formula & system & theory & remark & final-state contribution to the Al 2p3/2 core-level shift relative to the substrate peak [eV] \\
\hline
AlN(0001), with three F for every four top Al atoms & surface Al atom (bonded to 3 N, and to Cl of the adsorbate; 1.8 Å below the adsorbate-free surface's top heavy atom) beside reacted AlCl3 (split into AlCl2 (on Al and F) and Cl (on Al)), coverage 1.00 per nm² & r²SCAN ΔSCF on r²SCAN+rVV10 geometries & its lab check passed, but had no case like this; the slab has an unscreened polarization field; other products may be lower & 0.11 \\